First-principles data

Compound, Space group, System, Theory, Remark, Result
the reaction Al(C2H5)(EtCp)* → Al(EtCp)* + C2H5* on Al/Ni-terminated NiAl(110), -, -, rev-vdW-DF2, this method missed its lab check, activation energy from the adsorbed reactant 0.24 eV
the aqueous cleavage of the Ti-O bond of Ti(OH)3-OTi(OH)3 (a cluster model of TiO2) by HF2⁻, -, "3 further explicit waters, etchant at 1 mol/L, a path on which the metal first binds the new group", r²SCAN-D4/SMD//B3LYP-D4, "this method missed its lab check; the change with temperature is unreliable; the metal has fewer neighbors than in many solids, so may react far more easily than its film; the metal may hold too few waters; ωB97M-V's barriers on metals are below measured ones; forms with a further bridge, which can be much lower, were left out", common logarithm of the transition-state theory (TST) rate per bond per second in 1 molar etchant at 80 °C 6.8
Cu at the Σ13 (431) symmetric tilt grain boundary about [-111] in bcc Mo, -, "most stable interstitial site, one solute atom per 1.01 nm²", DFT (r2SCAN), this method missed its lab check, segregation energy ΔE_seg from a bulk Mo substitutional site (negative if bound) 0.14 eV
"CH3C(O)CHC(CH2)O* → CH3C(CH)O* + CH2CO* on Si-terminated RhSi(011) (MnP-type, b < a < c)", -, -, harmonic transition-state theory on rev-vdW-DF2, this method missed its lab check on barriers, log10 of the forward rate coefficient in s⁻¹ at 200 °C -0.1; log10 of the forward rate coefficient in s⁻¹ at 300 °C 2.2; log10 of the forward rate coefficient in s⁻¹ at 400 °C 3.7; log10 of the reverse reaction rate per site in s⁻¹ at unit coverages and 300 °C 5.6
"diamond(100)-(2×1), with one H on each dimer atom", -, surface C atom (bonded to H and 3 C; level with the surface's top heavy atom; one of 16 alike), r²SCAN ΔSCF on r²SCAN+rVV10 geometries, -, "E_B(C 1s) (E_vac = 0, calibrated to one experimental line) 288.42 eV; XPS chemical shift of C 1s from the substrate component 0.12 eV; initial-state contribution to the C 1s core-level shift relative to the substrate peak -0.07 eV; relaxation contribution to the C 1s chemical shift with respect to the substrate peak 0.19 eV"
sulfur–niobium neutral-atom pair in isolation, -, "lowest electronic state found, relative to the separate atoms", scalar-relativistic ωB97M-V, not checked against measurements, interaction energy at a separation of 0.2 Å 11819.9 eV; interaction energy at a separation of 0.25 Å 7233.2 eV; interaction energy at a separation of 0.3 Å 4737.3 eV; interaction energy at a separation of 0.35 Å 3291.8 eV; interaction energy at a separation of 0.4 Å 2362.5 eV; interaction energy at a separation of 0.45 Å 1686.2 eV
Ni2Si, Pnma, "randomly placed Ni atoms on Si sites, 6.2 per 100 lattice sites, or 19% of the Si sites, atoms at rest, averaged over directions", LDA + Kubo-Greenwood on PBEsol geometries, not checked against measurements, residual resistivity ρ_0 78.0 μΩ·cm; concentration-normalised residual resistivity of the defects 12 μΩ cm per % of sites
gas-phase reaction [FeCl3]2 → 2 FeCl3, -, -, a collision-limit estimate on ωB97M-V//PBE0-D3(BJ), not checked against measurements; spin-contaminated; a ground state's spin is unsure, log10 of an upper bound on the high-pressure rate constant in s⁻¹ at 200 °C 3.2; log10 of an upper bound on the high-pressure rate constant in s⁻¹ at 300 °C 6.1; log10 of an upper bound on the high-pressure rate constant in s⁻¹ at 400 °C 8.2
gas-phase reaction InEt2(hmds) → InHEt(hmds) + C2H4, -, hmds: bis(trimethylsilyl)amido, r²SCAN-D4//PBE0-D3(BJ), not checked against measurements, reaction enthalpy ΔH_r at T = 298 K 111.6 kJ/mol
amorphous InGaZnO4 of low density (5.53 g/cm³), -, "Ga atom (bonded to 5 O at 1.85 to 2.05 Å), defect-free, quenched sample 5", DFT (r2SCAN), such values missed their lab check; a learned potential made the glass, ⁷¹Ga quadrupolar coupling constant C_Q -21.9 MHz; EFG asymmetry parameter η 0.71
amorphous indium gallium zinc oxide with an atomic ratio of In:Ga:Zn = 3:2:1, -, "In atom (bonded to 5 O; 3.16 Å from the defect) at interstitial H (charge +1; as a hydroxyl; nearest metals Ga at 2.4 Å, In at 2.6 Å, Zn at 2.6 Å, Ga at 2.8 Å and In at 3.1 Å)", HSE06 on r²SCAN geometries, "such values missed their lab check, which had only other elements; a learned potential made the glass", nuclear quadrupole interaction constant C_Q(¹¹⁵In) 124 MHz
strontium–lutetium neutral-atom pair in isolation, -, "lowest electronic state found, relative to the separate atoms", scalar-relativistic CCSD(T), not checked against measurements, interaction energy at a separation of 0.45 Å 4422.5 eV; interaction energy at a separation of 0.6 Å 1654.9 eV; interaction energy at a separation of 0.7 Å 930.1 eV; interaction energy at a separation of 0.8 Å 558.7 eV; interaction energy at a separation of 0.9 Å 348.0 eV; interaction energy at a separation of 1 Å 221.7 eV